Relaxed structures from a DFT study of HfCp2Cl2 adsorbed on Ru(0001), with a quarter layer of O in hcp hollows (2×2)

They can include metastable forms and reference structures, such as a clean host or a free molecule. Learned potentials proposed many of the starting structures, and made any amorphous part.

A slab (C10Cl2H10HfO4Ru64), relaxed in r2SCAN+rVV10 with the first 32 atoms held:
91
Lattice="10.788 0 0 -5.394 9.3427 0 0 0 28" pbc="T T F"
Ru 0 1.557 5
Ru 2.697 1.557 5
Ru 5.394 1.557 5
Ru 8.091 1.557 5
Ru -1.349 3.893 5
Ru 1.349 3.893 5
Ru 4.045 3.893 5
Ru 6.743 3.893 5
Ru -2.697 6.229 5
Ru 0 6.229 5
Ru 2.697 6.229 5
Ru 5.394 6.229 5
Ru -4.045 8.564 5
Ru -1.349 8.564 5
Ru 1.349 8.564 5
Ru 4.045 8.564 5
Ru 1.349 0.779 7.126
Ru 4.045 0.779 7.126
Ru 6.743 0.779 7.126
Ru 9.44 0.779 7.126
Ru 0 3.114 7.126
Ru 2.697 3.114 7.126
Ru 5.394 3.114 7.126
Ru 8.091 3.114 7.126
Ru -1.349 5.45 7.126
Ru 1.349 5.45 7.126
Ru 4.045 5.45 7.126
Ru 6.743 5.45 7.126
Ru -2.697 7.786 7.126
Ru 0 7.786 7.126
Ru 2.697 7.786 7.126
Ru 5.394 7.786 7.126
Ru 0.006 1.554 9.218
Ru 5.403 1.555 9.213
Ru -2.69 6.222 9.213
Ru 2.703 6.225 9.218
Ru 2.711 1.535 9.26
Ru 8.094 1.531 9.265
Ru -1.324 3.904 9.264
Ru 1.332 3.903 9.26
Ru 4.065 3.903 9.286
Ru 6.717 3.908 9.274
Ru 0.003 6.199 9.274
Ru 5.395 6.207 9.286
Ru -4.019 8.564 9.26
Ru -1.368 8.575 9.261
Ru 1.376 8.576 9.274
Ru 4.029 8.573 9.26
Ru 1.452 0.72 11.313
Ru 3.986 0.726 11.341
Ru 9.371 0.75 11.342
Ru 2.664 3.105 11.316
Ru 8.097 3.112 11.263
Ru -0.01 3.189 11.343
Ru -0.001 7.787 11.269
Ru 5.387 7.819 11.316
Ru -2.681 7.865 11.341
Ru 6.836 0.732 11.363
Ru 5.403 3.201 11.362
Ru -1.261 5.393 11.364
Ru 1.258 5.414 11.354
Ru 4.133 5.4 11.363
Ru 6.672 5.399 11.362
Ru 2.684 7.882 11.355
O 5.407 1.546 12.492
O -2.68 6.226 12.493
O 2.694 6.231 12.466
O 0.101 1.499 12.629
H 8.725 2.598 13.734
Cl 2.225 3.202 13.75
Cl 5.092 8.149 13.753
H 3.877 0.863 14.108
H -2.868 7.881 14.136
Hf 0.742 1.129 14.623
C 9.229 2.379 14.668
C 3.193 0.524 14.87
H -0.259 4.154 14.943
C -2.904 8.656 14.886
H 8.457 0.354 15.151
C -0.6 3.192 15.296
C 9.096 1.187 15.404
C 2.852 1.246 16.05
C -3.69 8.619 16.074
H 3.229 2.22 16.319
H -4.347 7.815 16.364
C 9.958 1.271 16.523
C -0.147 2.514 16.454
C 1.986 0.442 16.811
H 0.567 2.895 17.167
H 10.051 0.528 17.299
H 1.557 0.706 17.764
